PBEsol run on TiAlN2 [P3m1, trigonal] finished: density of states within about 0.4 eV of the Fermi level = 0.473 states/eV per atom
rev-vdW-DF2 run on Hf4ZrSe8Te2 [P3m1, trigonal], P = 2 GPa finished: density of states within about 0.4 eV of the Fermi level = 0.204 states/eV per atom
r²SCAN run on ordered Ta8Al0.5Ga0.5 [C2/m, monoclinic] finished: density of states within about 0.4 eV of the Fermi level = 0.915 states/eV per atom
r²SCAN run on ScBi3Ru2O9 [C2/m, monoclinic], P = 5 GPa finished: density of states within about 0.4 eV of the Fermi level = 0.270 states/eV per atom, spin polarisation near the Fermi level = -71.69 %, largest spin moment on one atom = 0.747 μB
SOGGA11 run on Cu6Hf2TaAs6 [P-31m] finished: density of states within about 0.4 eV of the Fermi level = 0.349 states/eV per atom
HSE06 run on Ti8Ru3Cu5 [P4mm, tetragonal] finished: density of states within about 0.4 eV of the Fermi level = 0.677 states/eV per atom
MS-B86bl run on Pt8Cu3AgGa4 [Immm, orthorhombic], P = 2.5 GPa finished: density of states within about 0.4 eV of the Fermi level = 0.263 states/eV per atom
PBEsol+SOC run on metallic lead (Pb) [I4/mmm, tetragonal] finished: density of states within about 0.4 eV of the Fermi level = 0.517 states/eV per atom
AM05 run on Y5Ge3 [P63/mcm] finished: density of states within about 0.4 eV of the Fermi level = 0.649 states/eV per atom
r2SCAN+D3(BJ) run on C6I2N4Se2 [P21/c], at 6 GPa finished: density of states within about 0.4 eV of the Fermi level = 0.154 states/eV per atom
OFR2 run on Rh6PdCu [C2, monoclinic] finished: density of states within about 0.4 eV of the Fermi level = 1.374 states/eV per atom
HISS run on MnRu4Pb3 [I4/mmm, tetragonal], +0.8% (001) biaxial strain finished: density of states within about 0.4 eV of the Fermi level = 0.312 states/eV per atom, largest spin moment on one atom = 4.470 μB
r²SCAN run on Ti5Ru6 [Immm, orthorhombic] finished: density of states within about 0.4 eV of the Fermi level = 0.656 states/eV per atom
r2SCAN-L run on ordered NiSe1.5S0.5 [C2/m, monoclinic], +1.5% (010) biaxial strain finished: density of states within about 0.4 eV of the Fermi level = 0.473 states/eV per atom
HSE06 run on AgSnBi [P4/nmm, tetragonal] finished: density of states within about 0.4 eV of the Fermi level = 0.451 states/eV per atom
PBEsol run on Cd2HgMg2S4Se [Imm2] finished: density of states within about 0.4 eV of the Fermi level = 0.167 states/eV per atom